{"formula": "monoclinic AuCu2NiSn2(100)", "sg": "C2/m, #12", "case": "film 13.0 angstroms in thickness", "xc": "DFT-HSE06", "electron work function [eV]": 4.5}